Formula & System & Method & Remark & Result \\
\hline
gallium nitride & N-site Si, net spin 1 μB at charge +4 and 0 μB at charge +3, in a metastable form at charge +4 & hybrid DFT (HSE06) & it has rearranged away from the named sites; one charge is never the lowest (negative U); the same atoms are lower as another defect; an unsure charge correction & mass-weighted lattice relaxation ΔQ between the +4 and +3 charge states 2.61 amu^½ Å; maximum ionic displacement between the +4 and +3 charge states 0.15 angstrom \\
gaseous WF5(NEtMe) & name: (ethylmethylamido)pentafluorotungsten & r2SCAN-D4//ωB97X-D3(BJ) & not checked against measurements; the ion is at best metastable & ionization energy (adiabatic) 8.83 eV \\
first transition state in the aqueous cleavage of the Si-N bond of SiF3-NHSiH3 (a cluster model of silicon nitride) by water (helped by H2PO4⁻) & 3 further explicit waters, etchant at 1 mol/L, associative path; at this point: Si-O forms and 3 H transfers & ωB97M-V/SMD//B3LYP-D4 & - & Wiberg bond index of the Si–N bond to the leaving group 0.82; intrinsic atomic orbital partial charge on the central silicon atom 1.96 e; IAO atomic charge on the departing N atom -1.20 e; Si-O Wiberg bond order (forming bond) 0.40 \\
amorphous In-Ga-Zn oxide (In:Ga:Zn = 10:1:1) & In atom (bonded to 5 O; to 6 O without the defect; 2.53 Å from the defect) at interstitial H (charge -1; as a hydroxyl; nearest metals In at 2.5 Å, In at 2.8 Å, In at 2.8 Å, Ga at 2.8 Å and Zn at 2.9 Å) & LAK on r2SCAN geometries & such values missed their lab check, which had only other elements; a learned potential made the glass; it may ionize in a larger cell; metals trap two of the electrons, and in HSE06 such forms are almost never as stable as charge +1; includes a lasting rearrangement of the glass; the sign means little, as η is near 1 & C_Q(¹¹⁵In) -273 MHz \\
amorphous Si3N4 with 4.3 NH2 and 4.3 NH per nm² & dichlorobis(cyclopentadienyl)hafnium adsorbed, 1.16 nm² cell & transition-state theory on HSE06-D3(BJ)//r2SCAN+rVV10 & not checked against measurements; one patch of a glass that a learned potential made; the reference surface relaxed to a lower form; the slab has a lower form & Arrhenius activation energy E$_{a}$,des for desorption of the intact molecule, T = 250 °C 1.01 eV; log10 of the molecular desorption rate constant in s⁻¹ at 150 °C 5.7; log10 of the molecular desorption rate constant in s⁻¹ at 250 °C 8.1; log10 of the molecular desorption rate constant in s⁻¹ at 350 °C 9.6; log10 of the molecular desorption rate constant in s⁻¹ at 450 °C 10.7 \\
an isolated pair of neutral Xe and Au atoms & lowest electronic state found, the interaction energy over the bare nuclei's repulsion & scalar-relativistic r2SCAN & not checked against measurements & screening function at an interatomic distance of 0.9 Å 0.00826; screening function at an interatomic distance of 1 Å 0.00581; screening function at an interatomic distance of 1.1 Å 0.00408; screening function at an interatomic distance of 1.2 Å 0.00286; screening function at an interatomic distance of 1.3 Å 0.00201; screening function at an interatomic distance of 1.4 Å 0.00142 \\
tetragonal rutile tin dioxide & Sn-site P, charge +1 & hybrid DFT (HSE06) & - & P–O distance to the 4 nearest O neighbors 1.76 angstrom; k$_{stretch}$(P–O) for the 4 nearest O atoms 1.4 eV/Å²; 5th to 6th shortest P–O interatomic distance 1.80 angstrom; P–O stretching force constant for the 5th to 6th nearest O atoms -1.5 eV/Å² \\
Σ9 [1-10] (111)/(-1-15) ATGB in fcc Ag & - & RPBE & the same calculation in r2SCAN missed its lab check; may depend on the cell's size & σ$_{GB}$ (grain boundary energy) 0.331 J m-2 \\